* wurtzite AlN [P63mc], Ca on Al's site: DD-RSH-CAM (remark: a lower state may be missing; this method missed its lab check) (+2/+1) charge transition level above the VBM 0.48 eV, (+2/+1) charge transition level below the CBM 5.91 eV, (+1/0) charge transition level above the VBM 1.15 eV, (+1/0) charge transition level below the CBM 5.25 eV, (0/-1) charge transition level above the VBM 1.69 eV, (0/-1) charge transition level below the CBM 4.70 eV
* wurtzite gallium(III) nitride [P63mc, hexagonal], Ru substitutional on Ga (RuGa), spin-polarized, total moment 1 μB at charge state 0 and 2 μB at charge state -1, not the lowest-energy structure but a metastable one at charge state -1: HSE06 (0/-1) charge transition level above the VBM 3.03 eV, (0/-1) charge transition level below the CBM 0.19 eV
* Mo atom inserted into amorphous SiBCN containing 8% H, averaged over the lowest-energy site in each cell: PBEsol on r2SCAN geometries (remark: not checked against measurements; the glass is a bond-switching model; the guest binds to a flaw of the glass in some cells; this method may prefer other sites; charge or spin leaves the guest in some cells; inside a band) (+2/+1) charge transition level above the VBM -0.12 eV
* zinc-blende GeSi [F-43m], Al on Si's site: DD-RSH-CAM (remark: may be too deep; this method missed its lab check) (0/-1) charge transition level above the VBM 0.19 eV, (0/-1) charge transition level below the CBM 0.82 eV
* interstitial Ir atom in fluorinated silicate glass (SiOF) containing 7% F, averaged over the lowest-energy site in each cell: r2SCAN+rVV10 on r2SCAN geometries (remark: not checked against measurements; the glass is a bond-switching model; inside a band) (+3/+2) charge transition level above the VBM -0.97 eV
* beta-Ga2O3 [C2/m], interstitial C: r2SCAN with HSE06 band edges (remark: a lower state may be missing; the host's gap may be too narrow) (+2/0) charge transition level above the VBM 3.24 eV, (+2/0) charge transition level below the CBM 0.96 eV
* Ni atom at an interstitial site inside a suspended 1T-PtSe2 monolayer: rev-vdW-DF2 (remark: such values missed their lab check) (0/-1) charge transition level above the VBM 1.20 eV, (0/-1) charge transition level below the CBM 0.11 eV, ε(0/-1) − E_vac -4.67 eV
* 2H-molybdenum(IV) sulfide, Si substitutional on S (SiS): HSE06 (remark: a charge may not be stable) (-1/-2) charge transition level above the VBM 1.17 eV, (-1/-2) charge transition level below the CBM 0.28 eV
* ordered inverse spinel dizinc stannate [P4122, tetragonal], Si substitutional on Zn (SiZn), 4c site, 4-fold coordinated by oxygen, average site–O distance 1.99 Å: r2SCAN with HSE06 band edges + a hydrogenic model with r2SCAN's band mass (remark: the host's gap may be too narrow) (+2/+1) charge transition level above the VBM 3.16 eV, (+2/+1) charge transition level below the CBM 0.11 eV, (+1/0) charge transition level above the VBM 3.24 eV, (+1/0) charge transition level below the CBM 0.03 eV
* Sn_B defect in a freestanding h-BN monolayer: rev-vdW-DF2 (remark: such values missed their lab check) (0/-1) charge transition level above the VBM 1.69 eV, ε(0/-1) − E_vac -4.28 eV
* tetragonal perovskite barium titanium oxide, W substitutional on Ti (WTi): r2SCAN with HSE06 band edges + a polaron self-interaction correction (remark: the perfect host is probably unstable at 0 K; spin-orbit coupling matters here, and is left out; less sure for a partly filled d or f shell; the host's gap is unsure) (+2/+1) charge transition level above the VBM 3.07 eV, (+2/+1) charge transition level below the CBM 0.24 eV
* baddeleyite (zirconium oxide), Mn interstitial defect (Mn_i): r2SCAN with HSE06 band edges (remark: a lower state may be missing; less sure for a partly filled d or f shell; a charge may not be stable; the host's gap may be too narrow) (-1/-2) charge transition level above the VBM 5.06 eV, (-1/-2) charge transition level below the CBM 0.14 eV
* cubic Y2O3 [Ia-3], vacancy of O, net spin 1 μB at charge +1 and 0 μB at charge 0: r2SCAN (remark: this method missed its lab check) (+1/0) charge transition level above the VBM 3.47 eV, (+1/0) charge transition level below the CBM 1.20 eV
* cubic indium(III) phosphide [F-43m, cubic], Ti interstitial defect (Ti_i): HSE06 (remark: a lower state may be missing; less sure for a partly filled d or f shell; this method missed its lab check) (+3/+2) charge transition level above the VBM 0.41 eV, (+3/+2) charge transition level below the CBM 1.01 eV, (+2/+1) charge transition level above the VBM 1.21 eV, (+2/+1) charge transition level below the CBM 0.21 eV
* substitutional Mo on the Hf site in freestanding 1T-HfS2 monolayer: r2SCAN+rVV10 (remark: such values missed their lab check) (+2/+1) charge transition level above the VBM -0.28 eV, (+2/+1) charge transition level below the CBM 1.91 eV, ε(+2/+1) − E_vac -6.99 eV, (+1/0) charge transition level above the VBM 0.14 eV, (+1/0) charge transition level below the CBM 1.48 eV, ε(+1/0) − E_vac -6.56 eV
* vacancy of Cl in free-standing monolayer ZrNCl (β): dielectric-dependent range-separated hybrid r2SCAN (remark: a shallow level, mostly set by the cell's size; depends on the cell's size; such values missed their lab check) (+1/0) charge transition level above the VBM 3.06 eV, (+1/0) charge transition level below the CBM 0.82 eV, ε(+1/0) − E_vac -4.91 eV
* zinc-blende gallium(III) arsenide, Au interstitial defect (Au_i): DD-RSH-CAM (remark: a lower state may be missing; spin-orbit coupling matters here, and is left out; less sure for a partly filled d or f shell; this method missed its lab check) (+1/-1) charge transition level above the VBM 1.29 eV, (+1/-1) charge transition level below the CBM 0.28 eV
* interstitial Mo in amorphous HfAl2O5, averaged over the lowest-energy site in each cell: PBEsol on r2SCAN geometries (remark: not checked against measurements; a learned potential made the glass) (+5/+3) charge transition level above the VBM 1.79 eV, (+3/+2) charge transition level above the VBM 2.59 eV
* 4H-SiC [P63mc], O on C's site next to a vacancy of C, in its lowest form at each charge: r2SCAN (remark: not checked against measurements) (+1/0) charge transition level above the VBM 1.40 eV, dε(+1/0)/dP, referenced to the VBM 5 meV/GPa, d[E_C − ε(+1/0)]/dP -3 meV/GPa
* monoclinic As2Se3 [P21/c], F on Se's site, on the 4e site with 2 As neighbours at a mean 2.41 Å: G₀W₀@r2SCAN + r2SCAN+rVV10 relaxation energies (remark: not converged with the cell's size; not checked against measurements) (0/-1) charge transition level above the VBM 1.20 eV
* sinoite (disilicon dinitride oxide), Pt substitutional on Si (PtSi): G₀W₀@r2SCAN + r2SCAN relaxation energies (remark: spin-orbit coupling matters here, and is left out; less sure for a partly filled d or f shell; the host's gap may be too narrow; not converged with the cell's size; not checked against measurements) (+1/0) charge transition level above the VBM 1.80 eV, (0/-1) charge transition level above the VBM 2.88 eV, (-1/-2) charge transition level above the VBM 4.58 eV
* rutile TiO2 [P42/mnm], Ca on Ti's site: HSE06 (remark: the host's gap is unsure) (0/-2) charge transition level above the VBM 0.34 eV, (0/-2) charge transition level below the CBM 3.07 eV
* interstitial of Ga within the atomic layer of free-standing single-layer GaS: rev-vdW-DF2 (remark: the same atoms are lower as another defect; such values missed their lab check) (+1/0) charge transition level above the VBM 1.28 eV, (+1/0) charge transition level below the CBM 1.15 eV, ε(+1/0) − E_vac -5.17 eV, (0/-1) charge transition level above the VBM 1.77 eV, (0/-1) charge transition level below the CBM 0.66 eV, ε(0/-1) − E_vac -4.67 eV
* beta-trisilicon tetranitride, Bi substitutional on Si (BiSi), most stable geometry for each charge state: r2SCAN (remark: not checked against measurements) (+1/-1) charge transition level above the VBM 1.27 eV, dε(+1/-1)/dP, referenced to the VBM -9 meV/GPa, d[E_C − ε(+1/-1)]/dP 23 meV/GPa